{"formula": "CuSeO4·5H2O", "sg": "P-1", "case": "(0 0 1) face, terminated by a half-occupied layer of Cu, with O beneath, from the bulk band edges", "xc": "HSE06", "electron affinity [eV]": 3.51}
{"formula": "TiSi2O6", "sg": "C2/c", "case": "(110) surface, ending in O over TiO, from the bulk band edges", "xc": "HSE06", "electron affinity [eV]": 3.49}
{"formula": "CoSbS", "sg": "Pbca", "case": "(100) surface, ending in SbS over Co, from the bulk band edges", "xc": "HSE06", "electron affinity [eV]": 4.01}
{"formula": "Sr2GaAsSe5", "sg": "Cmc21", "case": "(010) surface, ending in half a plane of Se over Se, from the bulk band edges", "xc": "r2SCAN+rVV10", "electron affinity [eV]": 4.47}
{"formula": "thortveitite-type Ca2As2O7", "sg": "C2/m", "case": "(110) surface, ending in 2 O over Ca, from the bulk band edges", "xc": "HSE06", "electron affinity [eV]": 2.00}
{"formula": "Cu2ZnSiSeS3", "sg": "Cm", "case": "(0 0 1) face, terminated by a half-occupied layer of Cu, with 2 S beneath, from the bulk band edges", "xc": "HSE06", "electron affinity [eV]": 3.18}
{"formula": "valentinite (Sb2O3)", "case": "(1 1 0) face, Sb-terminated, with O beneath, from the bulk band edges", "xc": "r2SCAN", "electron affinity [eV]": 2.64}
{"formula": "Ba2FeTaO6", "sg": "Fm-3m", "case": "(1 0 0) face, FeTaO4-terminated, with Ba2O2 beneath, from the bulk band edges", "xc": "r2SCAN+U", "electron affinity [eV]": 4.24}
{"formula": "MgIn2O4", "sg": "P4122", "case": "(210) surface, ending in half a plane of Mg2O4 over MgIn3O4, from the bulk band edges", "xc": "r2SCAN", "electron affinity [eV]": 4.67}
{"formula": "Cu2HgSiSe4", "sg": "I-42m", "case": "(1 0 1) face, terminated by a half-occupied layer of Hg, with Se beneath, from the bulk band edges", "xc": "r2SCAN", "electron affinity [eV]": 4.63}
{"formula": "La3Gd5O12", "sg": "I212121", "case": "(1 1 1) face, terminated by 3 O, with 6 O beneath, from the bulk band edges", "xc": "r2SCAN", "electron affinity [eV]": 1.44}
{"formula": "MgZrNi2Bi2", "sg": "I-42d", "case": "(001) surface, ending in MgZrBi2 over 2 Ni, from the bulk band edges", "xc": "HSE06", "electron affinity [eV]": 3.37}
{"formula": "La6ZnGe2S14", "sg": "P3", "case": "(10-10) surface, ending in half a plane of Zn over S, from the bulk band edges", "xc": "HSE06", "electron affinity [eV]": 2.87}
{"formula": "Sr3SiO", "sg": "Pnma", "case": "(100) surface, ending in 2 Sr over Si, from the bulk band edges", "xc": "r2SCAN+rVV10", "electron affinity [eV]": 1.35}
{"formula": "SbAsS3", "sg": "Pnma", "case": "(1 0 2) face, terminated by a half-occupied layer of S, with Sb beneath, from the bulk band edges", "xc": "HSE06", "electron affinity [eV]": 3.88}
{"formula": "LaPO4", "sg": "P6222", "case": "(10-10) face, terminated by 2 O, with 2 O and La2P2 beneath, from the bulk band edges", "xc": "HSE06", "electron affinity [eV]": 1.37}
{"formula": "Cu2InO4", "sg": "I41/a", "case": "(1 0 1) face, O-terminated, with InO beneath, from the bulk band edges", "xc": "HSE06", "electron affinity [eV]": 5.23}
{"formula": "Ho2ZnS4", "sg": "Pnma", "case": "(001) surface, ending in Zn over half a plane of S, S and 4 Ho, from the bulk band edges", "xc": "r2SCAN", "remark": "4f levels left out", "electron affinity [eV]": 3.61}
{"formula": "Cu2CdSnTe3Se", "sg": "Cm", "case": "(0 0 1) face, terminated by a half-occupied layer of Cu, with 2 Te beneath, from the bulk band edges", "xc": "HSE06", "electron affinity [eV]": 4.22}
{"formula": "β-Zn2P2O7", "case": "(1 1 -1) face, terminated by a half-occupied layer of O, with a half-occupied layer of O and P beneath, from the bulk band edges", "xc": "HSE06", "electron affinity [eV]": 4.18}
{"formula": "Cd3BeTe4", "sg": "P-43m", "case": "(1 0 0) face, terminated by a half-occupied layer of Cd, with 2 Te beneath, from the bulk band edges", "xc": "HSE06", "electron affinity [eV]": 3.30}
{"formula": "Ba2CoUO6", "sg": "Fm-3m", "case": "(1 1 0) face, terminated by a half-occupied layer of O, with Ba2CoUO2 beneath, from the bulk band edges", "xc": "r2SCAN+U", "electron affinity [eV]": 3.77}
{"formula": "La3NbO7", "sg": "Cmcm", "case": "(101) surface, ending in half a plane of O over O and O, from the bulk band edges", "xc": "HSE06", "electron affinity [eV]": 2.30}
{"formula": "CoSeO4·5H2O", "sg": "P-1", "case": "(0 1 -1) face, terminated by H (out of OH3), with H (out of OH), O, a half-occupied layer of O, H, H, a half-occupied layer of O, O (out of OH), SeH, OH2 (out of OH3) and H beneath, from the bulk band edges", "xc": "r2SCAN+U+rVV10", "electron affinity [eV]": 2.90}
{"formula": "NaPb2IO6", "sg": "P21/c", "case": "(0 0 1) face, Pb-terminated, with O beneath, from the bulk band edges", "xc": "r2SCAN", "electron affinity [eV]": 2.36}
{"formula": "LaMnN2", "sg": "Pmmn", "case": "(0 0 1) face, N-terminated, with La beneath, from the bulk band edges", "xc": "HSE06", "electron affinity [eV]": 2.10}
{"formula": "Ca4GeSi", "sg": "R-3m", "case": "(01-12) face, terminated by 2 Ca, with GeSi beneath, from the bulk band edges", "xc": "r2SCAN", "electron affinity [eV]": 2.16}
{"formula": "Ag3(NO3)2(N3)", "sg": "Cmc21", "case": "(1 1 0) face, O-terminated, with O, N (out of AgNO), AgO (out of AgNO) and AgNO2 beneath, from the bulk band edges", "xc": "r2SCAN", "electron affinity [eV]": 4.07}
{"formula": "Sr3NiNb2O9", "sg": "P-3m1", "case": "(0001) face, terminated by a half-occupied layer of Ni, with SrO3 beneath, from the bulk band edges", "xc": "r2SCAN+U", "electron affinity [eV]": 1.54}
{"formula": "defect chalcopyrite HgAl2S4", "case": "(1 0 0) face, terminated by a half-occupied layer of S, with a half-occupied layer of S and HgAl2 beneath, from the bulk band edges", "xc": "HSE06", "electron affinity [eV]": 4.78}
{"formula": "SrPdO3", "sg": "C2221", "case": "(1 1 1) face, SrO2-terminated, with Pd beneath, from the bulk band edges", "xc": "r2SCAN", "electron affinity [eV]": 4.15}
{"formula": "Al7BN8", "sg": "Cm", "case": "(0 1 0) face, N-terminated, with Al4N2 beneath, from the bulk band edges", "xc": "HSE06", "electron affinity [eV]": 1.05}